Simulation summary

compound & case & method & remark & calculated mean energy of the second-lowest Se p level in the gap (above the valence band edge) [eV] & calculated bottom of the second-lowest Se p level in the gap (above the valence band edge) [eV] & calculated top of the second-lowest Se p level in the gap (above the valence band edge) [eV] & filling of the second-lowest Se p level in the gap [%] & share on Se of the second-lowest Se p level in the gap [%] \\
\hline
Se-doped InGaZnO4 (R3m, 6.25% of O sites substituted, 3.1×10²¹ cm⁻³) & crystal with Ga and Zn in separate layers, periodic array of neutral dopants, site beside 1 Ga and 3 Zn, at the undoped r2SCAN lattice, site symmetry 3m, no spin-orbit coupling & HSE06 on r2SCAN geometries & not checked against measurements; another form is close in energy, and other methods may prefer it; the valence band edge is ill-defined & 0.880 & 0.830 & 0.990 & 100 & 38 \\